formula; space group; case; method; theoretical largest Eg near the Fermi energy [eV]; theoretical E_LUMO − E_HOMO [eV]; lab value
InGaZnO4; R3m; Re substituting for Ga, 1 in 4; r2SCAN; 1.238; 0.000; undoped InGaZnO4 (R-3m): band gap 3.5 eV (single crystal)
Al7PSb6; I-4m2; boron on the aluminum site (BAl) (site 1 of 4), 1-in-14 replacement; B3PW91; 1.762; 1.762; -